Simulation summary

compound	space group	system	method	remark	DOS within ~0.2 eV of EF [states/eV per atom]
(11-20) AgRu surface	R-3m	film thickness 5.4 Å	DFT-LDA	-	1.516
(101) Sc2Cu2In surface	P4/mbm	film thickness 12.3 Å	r²SCAN	-	0.746
AuAsTe	C2/m	(100) surface, 5.9 Å film	r²SCAN	doubtful	0.383
Mg4NbRh5	P4/mmm	(101) surface, 12.2 Å film	HSE12	-	0.318